TiSnTaSe6 (titanium tin tantalum selenide) (P3m1) was studied in HSE06, where its calculated band gap equals 0.0 eV. Within MS-B86bl, CaCrF6 (calcium chromium fluoride) (R-3) is found to have a calculated band gap of 0.0 eV. Within HISS, YPt2Cu (P4/mmm) (on the lattice of YPt2Pd) is found to have a calculated band gap of 0.0 eV. Mg3CdO4 (Pmmm) (+1.5% uniaxial strain along [100], other dimensions held) was studied in r2SCAN, where its calculated band gap equals 2.5 eV. Within TASK, ScCuSnS3 (scandium copper tin sulfide) (Cmc21) is found to have a calculated band gap of 1.7 eV. Re3Se4Te2 (P-3m1) was studied in r2SCAN, where its calculated band gap equals 0.0 eV. Within WC, RbK3Na2P2 (rubidium potassium sodium phosphide) (P3m1) (keeping the RbK3Na2As2 lattice) is found to have a calculated band gap of 0.2 eV. CNS2Y4 (P2/m) was studied in HISS, where its calculated band gap equals 0.0 eV.